{"formula": "C12H16CaK2N12O16", "sg": "C2/m", "case": "Si on N's site, site 8j at 0.1 0.27 0.59", "xc": "r2SCAN+rVV10 with HSE06 band edges", "remark": "further charges may be stable", "N_unpaired (q = +3)": 0.00, "N_unpaired (q = +1)": 0.00, "N_unpaired (q = 0)": 1, "N_unpaired (q = -1)": 0.00}